Compound & Symmetry & Method & Remark & Result \\
\hline
FeNbVO6 & P42nm & r2SCAN+U & - & formation energy -2.44 eV/atom \\
tetragonal FePdPt & P4/mmm & r²SCAN & - & ρ$_{calc}$ 13.84 g/cm^3; E$_{compound}$ − E$_{competing}$ phases -8 meV atom⁻¹; E$_{coh}$ 5.08 eV/atom; N(E$_F$) 0.44 per eV per atom \\
Cs4Tc2TeCl10 & I4/mmm & r2SCAN+rVV10 & - & V/N 32.3 A^3/atom \\
trigonal Ba$_4$Fe$_3$TiO$_{12}$ & P3m1 & r²SCAN & - & calculated smallest direct gap 0.56 eV \\
orthorhombic SmSI & Pmmn & GGA-PBE & 4f levels left out & calculated band-gap energy 2.81 eV \\
tetragonal Br & I4$_1$/amd & r2SCAN+D3 & - & formation energy 0.23 eV/atom \\
tetragonal RbSc$_2$HTe$_2$ & P4/mmm & r2SCAN+rVV10 & - & bulk elastic modulus 34 GPa \\
O3-type NaTiS$_2$ & - & r2SCAN+rVV10 & - & ρ$_{calc}$ 3.09 g/cm^3; E$_{compound}$ − E$_{competing}$ phases -50 meV atom⁻¹; E$_{coh}$ 4.66 eV/atom; N(E$_F$) 0.25 per eV per atom \\
BaLa2S4 & I-42d & r2SCAN+rVV10 & - & ΔE$_{rxn}$ for S(s) loss 2.91 eV per S atom; first-step mass loss due to S release 5.9 % \\
tetragonal Yb$_6$Ni$_3$Al$_7$O$_{24}$ & I4$_1$/a & r2SCAN+U & - & formation energy -3.01 eV/atom \\
monoclinic Li$_2$CuO$_2$(O$_2$) & C2/m & GGA-PBE & - & V/N 9.7 A^3/atom \\
orthorhombic Th$_2$Rh$_3$Ge$_5$ & Ibam & r²SCAN & - & net magnetic moment μ 0.00 μ_B/atom \\